* gas-phase dissociative ionization e⁻ + ScCl2(OiPr) → ScCl(OiPr)⁺ + Cl + 2 e⁻: ωB97M-V//ωB97X-D3(BJ) (remark: not checked against measurements) reaction threshold energy from thermochemistry at 0 K 11.48 eV
* O atom elimination from TeO2(OH) upon gas-phase electron capture to leave the TeO(OH)⁻ anion: PBE0-D3(BJ)//ωB97X-D3(BJ) (remark: not checked against measurements) reaction threshold energy from thermochemistry at 0 K 0.92 eV
* the gas-phase dissociative ionization e⁻ + GeH2I → GeH2⁺ (as loosely held pieces) + I + 2 e⁻: PBE0-D3(BJ)//ωB97X-D3(BJ) (remark: not checked against measurements) reaction threshold energy from thermochemistry at 0 K 10.81 eV
* gas-phase dissociative ionization e⁻ + BCl(OtBu) → BCl⁺ + OtBu + 2 e⁻: ωB97M-V//ωB97X-D3(BJ) (remark: not checked against measurements) reaction threshold energy from thermochemistry at 0 K 14.05 eV
* gas-phase ion-pair formation e⁻ + TiCl3(NMe2) → TiCl2(NMe2)⁺ + Cl⁻ + e⁻: PBE0-D3(BJ)//ωB97X-D3(BJ) (remark: not checked against measurements) reaction threshold energy from thermochemistry at 0 K 8.16 eV
* the gas-phase dissociative ionization e⁻ + TiCl4(OMe2) → TiCl4⁺ + Me2O + 2 e⁻: PBE0-D3(BJ)//ωB97X-D3(BJ) (remark: not checked against measurements) reaction threshold energy from thermochemistry at 0 K 11.51 eV
* gas-phase dissociative ionization e⁻ + AlMe(OH) → AlMe + OH⁺ + 2 e⁻: CCSD(T)//ωB97X-D3(BJ) (remark: not checked against measurements) reaction threshold energy from thermochemistry at 0 K 16.87 eV
* gas-phase dissociative ionization e⁻ + SiH2(SiMe3) → SiH(SiMe3)⁺ + H + 2 e⁻: r2SCAN-D4//ωB97X-D3(BJ) (remark: not checked against measurements) reaction threshold energy from thermochemistry at 0 K 10.49 eV
* gas-phase ion-pair formation e⁻ + Nb(NtBu)F2 → Nb(NtBu)F⁺ + F⁻ + e⁻: ωB97M-V//ωB97X-D3(BJ) (remark: not checked against measurements) reaction threshold energy from thermochemistry at 0 K 9.93 eV
* gas-phase ion-pair dissociation e⁻ + WSF3 → WSF2⁺ + F⁻ + e⁻: ωB97M-V//ωB97X-D3(BJ) (remark: not checked against measurements) reaction threshold energy from thermochemistry at 0 K 10.33 eV
* the gas-phase dissociative electron attachment e⁻ + SiH2(nBu) → SiH2⁻ + nBu: CCSD(T)//ωB97X-D3(BJ) (remark: not checked against measurements) reaction threshold energy from thermochemistry at 0 K 1.52 eV
* Br atom elimination from YCl2Br upon gas-phase electron capture to leave the YCl2⁻ anion: B2GP-PLYP-D3(BJ)//ωB97X-D3(BJ) (remark: not checked against measurements) reaction threshold energy from thermochemistry at 0 K 3.09 eV
* gas-phase dissociative electron attachment e⁻ + Si(iBu)Cl3 → SiCl3⁻ + iBu: PBE0-D3(BJ)//ωB97X-D3(BJ) (remark: not checked against measurements) reaction threshold energy from thermochemistry at 0 K 0.93 eV
* gas-phase DEA reaction InHFCl + e⁻ → InHCl + F⁻: CCSD(T)//ωB97X-D3(BJ) (remark: not checked against measurements) reaction threshold energy from thermochemistry at 0 K 1.50 eV
* gas-phase dissociative ionization e⁻ + Rh(CO)(PMe3) → Rh(CO)⁺ + PMe3 + 2 e⁻: B2GP-PLYP-D3(BJ)//ωB97X-D3(BJ) (remark: not checked against measurements) reaction threshold energy from thermochemistry at 0 K 9.96 eV
* polar dissociation of an isolated C6F12O molecule to CF3CFC(O)CF2CF3⁻ and CF3⁺ by electron impact, parent molecule: perfluoro(2-methyl-3-pentanone): ωB97M-V//ωB97X-D3(BJ) (remark: not checked against measurements) reaction threshold energy from thermochemistry at 0 K 9.01 eV